{"compound": "ordered Ge0.5Si0.5SSe", "space_group": "P1, #1", "system": "P1-ordered, unlike-pair fraction 58%", "method": "PET-OMAD-S (machine-learned potential)", "ΔHf [eV/atom]": -0.41}
{"compound": "ZrSi5C3Ge3", "space_group": "Pm, #6", "method": "WC", "remark": "doubtful: it includes the strain energy of another functional's geometry", "ΔHf [eV/atom]": 0.20}
{"compound": "niobium molybdenum silicide (NbMoSi4)", "space_group": "Cmme, #67", "method": "GGA-PBE", "ΔHf [eV/atom]": -0.47}
{"compound": "yttrium scandium nitride (YSc5N6)", "space_group": "P-3m1, #164", "method": "WC", "remark": "doubtful: it includes the strain energy of another functional's geometry", "ΔHf [eV/atom]": -2.01}
{"compound": "ordered SnSe1.5Te0.5", "space_group": "Pmn21, #31", "method": "MACE-MPA-0 (machine-learned potential)", "remark": "doubtful: it includes the strain energy of another functional's geometry", "ΔHf [eV/atom]": -0.14}
{"compound": "In2B2N3Sb", "space_group": "Amm2, #38", "method": "DFT-LDA", "remark": "doubtful: it includes the strain energy of another functional's geometry", "ΔHf [eV/atom]": 0.17}
{"compound": "In5AlP4As2", "space_group": "Cm, #8", "method": "PBE+D3(BJ)", "remark": "doubtful: it includes the strain energy of another functional's geometry", "ΔHf [eV/atom]": -0.23}
{"compound": "NaWO2", "space_group": "R-3m", "method": "GGA-PBEsol", "ΔHf [eV/atom]": -1.63}
{"compound": "ordered In0.75Ga0.25As", "space_group": "P-43m, #215", "method": "GGA-PBE", "ΔHf [eV/atom]": -0.25}
{"compound": "zinc mercury sulfide (ZnHg5S6)", "space_group": "Pm, #6", "method": "PBE+D3(BJ)", "ΔHf [eV/atom]": -0.43}
{"compound": "ordered In0.25Al0.75N", "space_group": "P3m1, #156", "method": "GGA-PBE", "ΔHf [eV/atom]": -0.94}
{"compound": "Co3NiSn4", "space_group": "R3", "method": "GGA-PBEsol", "remark": "doubtful: it includes the strain energy of another functional's geometry", "ΔHf [eV/atom]": -0.03}
{"compound": "ordered AgInTe0.5Se1.5", "space_group": "Fmm2, #42", "method": "GGA-PBE", "ΔHf [eV/atom]": -0.38}
{"compound": "barium germanide (Ba2Ge3)", "space_group": "Imm2, #44", "method": "GGA-PBE", "ΔHf [eV/atom]": -0.48}
{"compound": "ordered In0.5Al0.5P0.5Sb0.5", "space_group": "P3m1, #156", "method": "GGA-PBE", "ΔHf [eV/atom]": -0.15}
{"compound": "ZrMg3 intermetallic", "space_group": "Pm-3m, #221", "method": "PET-OMat-S (machine-learned potential)", "ΔHf [eV/atom]": 0.05}